When cubic Li3VSe4 (P-43m, No. 215) is calculated with r2SCAN+rVV10, the E(VB) − E(VB−1) is 0.05 eV. We ran r2SCAN meta-GGA on monoclinic La6Pt5 (C2/m, No. 12) and found that its worst-axis resistivity scaling figure of merit ρ0 × λ is 26.3 ×10⁻¹⁶ Ω m².